PBE run on Ac2O(CN2)2 in C2/c finished: formation energy = -1.27 eV per atom
PBE run on manganese tungsten silicide (Mn2WSi) in Fm-3m finished: formation energy = -0.26 eV per atom